Computed values

O on C's site next to a vacancy of Si in 4H-SiC (P63mc) (on the hexagonal site of C and the quasi-cubic site of Si, net spin 1 μB at charge -1 and 0 μB at charge -2) was studied in DD-r2SCAN, where its double acceptor level (-/2-) above E_v equals 2.51 eV and its double acceptor level (-/2-) below E_c equals 0.99 eV.